According to DD-RSH-CAM, Ru in an interstitial position in GeAsSe (Pnna, orthorhombic) (remark: a lower state may be missing; less sure for a partly filled d or f shell; this method missed its lab check) has a transition level above valence band (+2/+1) of 0.72 eV, a transition level below conduction band (+2/+1) of 1.77 eV, a transition level above valence band (+1/0) of 0.99 eV, a transition level below conduction band (+1/0) of 1.49 eV, a transition level above valence band (0/-1) of 1.76 eV and a transition level below conduction band (0/-1) of 0.72 eV.
According to HSE06 ΔSCF on r2SCAN+rVV10 geometries, a C atom (bonded to 3 H and N; one of 4 alike) of intact adsorbed SiMe2(NMe2)2 on clean m-HfO₂(1̄11) (adsorption density 0.76 nm⁻²) (remark: not checked against measurements; at best metastable, as a reacted form is lower) has a core-level C 1s binding-energy shift (relative to C bonded to 3 H and N in gaseous SiMe2(NMe2)2) of 0.08 eV.
According to DFT-HSE06, N on O's site in amorphous InGaZnO4 of low density (5.53 g/cm³) (at an O site originally bonded to Zn at 1.84 Å, Zn at 1.87 Å, In at 2.11 Å) (remark: a learned potential made the glass; not checked against measurements, and a related check on crystals missed; a single hole may be bound too weakly; one site in one model; may include the glass's own relaxation) has an effective correlation energy U of -0.03 eV.
At the harmonic transition-state theory on r2SCAN+rVV10//rev-vdW-DF2 level, the reaction TaCp(CO)* → Ta(Cp)* + CO* on Si-terminated TaSi2(10-12) (remark: the same calculation in rev-vdW-DF2 missed its lab check on barriers; the surface itself rearranges) shows a log10 of the forward rate constant in s⁻¹ (200 °C) of 7.7, a log10 of the forward rate constant in s⁻¹ (300 °C) of 8.8 and a log10 of the forward rate constant in s⁻¹ (400 °C) of 9.5.
According to scalar-relativistic PBE0, a neutral Mn atom interacting with a neutral Ir atom in vacuum (head-on impact, CM-frame energies, lowest electronic state obtained) (remark: not checked against measurements; lacks spin-orbit coupling, which matters here) has a distance of closest approach (at 1 eV) of 1.740 Å, a distance of closest approach (at 3 eV) of 1.652 Å, a distance of closest approach (at 10 eV) of 1.479 Å, a distance of closest approach (at 30 eV) of 1.286 Å and a distance of closest approach (at 100 eV) of 1.061 Å.
At the HISS level, C on O's site in α-quartz SiO2 (P3221) (net spin 0 μB at charge +2 and 1 μB at charge +1) (remark: one charge is never the lowest (negative U); such values missed their lab check) shows a vertical emission energy if radiative (electron capture at charge +2) of 4.51 eV, a vertical photoionization energy (electron release from charge +1) of 7.77 eV, a vertical emission energy if radiative (hole capture at charge +1) of 1.20 eV and a vertical photoionization energy (hole release from charge +2) of 4.47 eV.
At the r2SCAN+rVV10 level, (cyclopentadienyl)tris(dimethylamido)hafnium adsorbed on a full inhibitor layer of butylphosphonic acid (bound by BuPO3H2 → PC4H10O3* + ½ H2; 5.4 per nm²), less one molecule per cell, on bare W(110) surface (surface cell area 1.48 nm²) (remark: the reference layer relaxed to a lower form) shows a shortest distance from the molecule's Hf to an inhibitor's H of 3.30 Å, a height of the precursor's Hf above the undisturbed layer's top heavy atom of 3.2 Å and a net Bader charge of the adsorbed molecule of 0.01 e.
According to DFT-r2SCAN, an O atom (bonded to 3 In and 1 Zn at 2.11 to 2.30 Å) in In-Zn-O in the amorphous phase (In:Zn at. ratio 1:1) (non-defective cell, melt-quench realization 2) (remark: such values missed their lab check; a learned potential made the glass) has a quadrupole coupling C_Q of ¹⁷O of 2.61 MHz and a field-gradient asymmetry η of 0.84.